Simulation summary

Within r2SCAN+rVV10, a random alloy of MoO₀.₁₃₃Te₁.₈₆₇ (space group #194) (remark: The cell didn't keep the structure that is given, since its atoms moved up to 0.9 Å from their sites, so its values are those of a distorted form) is found to have an avg. interatomic distance for bonded Mo–Te pairs of 2.72 angstrom and an avg. interatomic distance for bonded Mo–O pairs of 2.07 angstrom.

Within r2SCAN with HSE06 band edges, the H interstitial (Hᵢ) in tetragonal Ag₅(PO₄)Se (space group #129) is found to have an ε(+/0) − E_v of 1.33 eV and an E_c − ε(+/0) of 0.02 eV.

Within r2SCAN, a dilute Al solute in tetragonal Mg₂NiRh₅B₂ (space group #127) (remark: it replaces Ni) is found to have a ΔH_sol at saturation of -0.12 eV and a volume change of the host lattice of 2.3 Å³ per solute atom.

Within r2SCAN, the (101̄0) surface of C40 CrSi₂ (space group #180) (outermost layer Cr, subsurface 2 Si, from the bulk band edges) is found to have an ionisation energy of 3.80 eV.

Within r2SCAN, a dilute Pt solute in Heusler Rh₂CuSn (remark: it replaces Rh; with a chemical potential of -0.49 eV for the replaced atom) is found to have a solution energy relative to the elemental solute of -0.59 eV.

Within r2SCAN, the (110) surface of orthorhombic Cu₂V₂O₇ (space group #43) (outermost layer 3 O (out of CuVO₄), subsurface CuVO (out of CuVO₄) and V) is found to have a height of occupied surface states above the valence-band maximum (VBM) of 0.14 eV and a directionally averaged tensile surface stress of 0.2 N/m.

The (001) surface of tetragonal SrAu₂ZnSn (space group #119) (outermost layer a half layer of Au, subsurface Sr) was studied in r2SCAN, where its work function Φ equals 3.43 eV.

Within HSE06, Al at the Si position complexed with B at the Si position (Al_Si–B_Si) in zinc-blende SiC (remark: Al_Si(0) may not be converged) is found to have a pair binding energy (energy released on pairing) for Al_Si⁰ + B_Si⁰ → (Al_Si–B_Si)⁰ of 0.40 eV.

A gallium–phosphorus divacancy (Vac_Ga–Vac_P) in zinc-blende GaP (space group #216) was studied in r2SCAN, where its metastable ε(0/-) − E_v equals 0.76 eV and its metastable ε(-/2-) − E_v equals 0.62 eV.

Within HSE06, the (101̄2) surface of trigonal Sr₂CaO₃ (space group #164) (outermost layer Sr₂CaO₃, subsurface Sr₂CaO₃, from the bulk band edges) is found to have an ionisation energy of 4.69 eV.

Within r2SCAN, the (101̄1) surface of NiAs-type CrSe (space group #194) (outermost layer a half layer of Cr, subsurface Se) is found to have a local moment on the chromium atoms nearest the surface of 3.74 Bohr magnetons.

The (101) surface of BaRhN (space group P42/mmc) (ending in half a plane of Rh over Ba) was studied in r2SCAN, where its directionally averaged tensile surface stress equals 1.0 N/m.

C at the O position complexed with Nb at the Zr position (C_O–Nb_Zr) in m-ZrO₂ was studied in r2SCAN, where its pair binding energy (energy released on pairing) for C_O²⁺ + Nb_Zr⁺ → (C_O–Nb_Zr)³⁺ equals 0.30 eV, its pair binding energy (energy released on pairing) for C_O²⁻ + Nb_Zr⁺ → (C_O–Nb_Zr)⁻ equals 1.35 eV and its pair binding energy (energy released on pairing) for C_O²⁻ + Nb_Zr⁰ → (C_O–Nb_Zr)²⁻ equals 0.45 eV.

Within r2SCAN with HSE06 band edges, the H interstitial (Hᵢ) in triclinic LiNbAs₂O₇ (space group #1) (in the growth limit that most favours this defect) is found to have a ΔH_f (E_F = E_VBM + E_g/2) of 0.30 eV.

The (111) surface of TiNiIrPt (space group Pmmm) (ending in TiNiIrPt over TiNiIrPt) was studied in r2SCAN, where its change in distance of the outermost Ti atoms from the slab midplane on relaxation equals -0.06 angstrom, its change in distance of the outermost Ni atoms from the slab midplane on relaxation equals -0.06 angstrom, its change in distance of the outermost Ir atoms from the slab midplane on relaxation equals -0.06 angstrom and its change in distance of the outermost Pt atoms from the slab midplane on relaxation equals -0.01 angstrom.

Within r2SCAN, the (011̄2) surface of corundum-type Ga₂O₃ (outermost layer O, subsurface Ga) is found to have a height of occupied surface states above the valence-band maximum (VBM) of 0.31 eV, a depth of empty surface states below the conduction band minimum of 0.19 eV and a directionally averaged tensile surface stress of 0.8 N/m.